C15b ZrNi5, substitutional Hf on the Zr site, substituted fraction x = 1/4 by DFT (PBE) (remark: doubtful) -> electronic density of states near the Fermi level (within about 0.4 eV) 1.132 states/eV per atom, spin polarization near EF -18.21 %, net spin magnetization integrated over the cell 2.223 μB
TiCu (P-6m2), neutral antisite Ti on the Cu sublattice, simulation box of 36 atoms by DFT (PBE) -> electronic density of states near the Fermi level (within about 0.4 eV) 1.037 states/eV per atom
HfZrTi6N8 (Amm2) by DFT (r2SCAN) -> electronic density of states near the Fermi level (within about 0.4 eV) 0.395 states/eV per atom, ΔE_mix vs. Cmmm ZrTi3N4 and Cmmm HfTi3N4 -0.338 meV per atom
Zr2CN (P4/mmm), neutral Zr vacancy (next to 2 C and 4 N), 32-atom cell by DFT (PBE) -> electronic density of states near the Fermi level (within about 0.4 eV) 0.206 states/eV per atom